First-principles data

* Ni2HfGe2 (1 0 0) [P4/nmm], 7.5 Å thick layer: WC (remark: doubtful: it includes the strain energy of another functional's geometry) surface energy σ 1.84 J/m2
* CdHg2SeTe2 (1 0 0) [Imm2], 4.5 Å thick layer: r2SCAN+D3(BJ)+SOC (remark: doubtful: it includes the strain energy of another functional's geometry) surface energy σ 0.28 J/m2
* Rh2Ni (10-10) [P-3m1], 6.8 Å thick layer: PBEsol surface energy σ 2.65 J/m2
* Ti4Ru (11-20) [R-3m], 4.4 Å thick layer: TM (remark: doubtful: it includes the strain energy of another functional's geometry) surface energy σ 2.40 J/m2
* Li4CaSb2 [R-3m], (10-11) surface, 7.9 Å film: PBEsol+D3(BJ) (remark: doubtful: it includes the strain energy of another functional's geometry) surface energy σ 0.90 J/m2
* Sr4Sb2O (1 0 0) [I4mm], 12.3 Å thick layer: r²SCAN surface energy σ 0.81 J/m2
* chalcopyrite ZnSiSb2 (1 1 0), 8.5 Å thick layer: r2SCAN+D4 surface energy σ 0.72 J/m2
* TiRuRhZn (1 1 0) [P4mm], 4.3 Å thick layer: PBEsol surface energy σ 2.25 J/m2
* PdHg [P213], (001) surface, 10.4 Å film: WC (remark: doubtful: it includes the strain energy of another functional's geometry) surface energy σ 1.27 J/m2
* ZrRhAs [Pnma], (010) surface, 3.9 Å film: r2SCAN+D3(BJ)+SOC (remark: doubtful: it includes the strain energy of another functional's geometry) surface energy σ 2.13 J/m2
* LaInO (1 0 0) [P4/nmm], 10.1 Å thick layer: r2SCAN+D4 surface energy σ 0.71 J/m2
* SrSnO3 (1 1 0) [Cmcm], 9.2 Å thick layer: r²SCAN surface energy σ 1.24 J/m2
* WMo2Cr [P4/mmm], (110) surface, 6.5 Å film: MS-PBEl (remark: doubtful: it includes the strain energy of another functional's geometry) surface energy σ 3.24 J/m2
* CsRbY2Se4 [P-6m2], (11-20) surface, 4.2 Å film: SevenNet-0 (machine-learned potential) surface energy σ 0.33 J/m2
* pyrite-type ZnO2 (0 0 1), 9.8 Å thick layer: PBEsol+U (remark: doubtful: it includes the strain energy of another functional's geometry) surface energy σ 0.72 J/m2
* AgInSn3 (1 0 0) [C2/m], 9.2 Å thick layer: r2SCAN+SOC (remark: doubtful: it includes the strain energy of another functional's geometry) surface energy σ 0.37 J/m2
* MgScPtAu (1 1 0) [F-43m], 9.2 Å thick layer: HSE06 (remark: doubtful: it includes the strain energy of another functional's geometry) surface energy σ 1.16 J/m2
* SrAuZn3 (1 0 0) [I4mm], 8.5 Å thick layer: HISS (remark: doubtful: it includes the strain energy of another functional's geometry) surface energy σ 0.82 J/m2
* hexagonal HfB2 (11-20), 9.4 Å thick layer: r²SCAN surface energy σ 3.80 J/m2
* ZnTiN2 [Pna21], (010) surface, 16.2 Å film: PBEsol surface energy σ 1.73 J/m2
* ScMn4P2 (1 0 0) [P42/mnm], 13.5 Å thick layer: r²SCAN (remark: doubtful) surface energy σ 2.58 J/m2
* BaIr2PdGa4 (11-20) [R-3m], 4.3 Å thick layer: HSE06 (remark: doubtful: it includes the strain energy of another functional's geometry) surface energy σ 1.03 J/m2
* SrPt4Ga2 (0 0 1) [P42/mnm], 10.0 Å thick layer: r²SCAN surface energy σ 1.47 J/m2
* HfPd2Au6 (0 0 1) [C2/m], 12.3 Å thick layer: r²SCAN surface energy σ 1.13 J/m2
* ordered Sc0.5In0.5N (0 1 0) [Pmma], 8.1 Å thick layer: SCAN+rVV10 (remark: doubtful: it includes the strain energy of another functional's geometry) surface energy σ 2.44 J/m2
* ordered Zr0.5Ti0.5C (11-20) [R-3m], 4.8 Å thick layer: PET-OMat-S (machine-learned potential) surface energy σ 3.18 J/m2
* HfPtCuIn (1 1 0) [F-43m], 4.6 Å thick layer: PET-OMat-S (machine-learned potential) surface energy σ 1.23 J/m2
* rocksalt InSe (0 0 1), 17.4 Å thick layer: PET-OMat-S (machine-learned potential) surface energy σ 0.15 J/m2
* VRh (1 0 0) [Cmmm], 17.3 Å thick layer: rev-vdW-DF2 (remark: doubtful: it includes the strain energy of another functional's geometry) surface energy σ 3.18 J/m2
* Pt5Cu2Ga [Pbam], (100) surface, 13.4 Å film: r2SCAN+SOC (remark: doubtful: it includes the strain energy of another functional's geometry) surface energy σ 1.94 J/m2
* Cu2InSn (0 0 1) [Pmmn], 14.2 Å thick layer: SOGGA (remark: doubtful: it includes the strain energy of another functional's geometry) surface energy σ 1.00 J/m2
* B2 CsH (1 1 0), 10.5 Å thick layer: r2SCAN+D3(BJ) (remark: doubtful: it includes the strain energy of another functional's geometry) surface energy σ 0.25 J/m2